Simulation summary

| Crystal | Space group | Method | Mean distance from the Ge site to its 2 nearest neighbours [Å] |
|---|---|---|---|
| monoclinic Cs₄MgCdGe₂ | C2/m | DFT (r2SCAN) | 2.606 |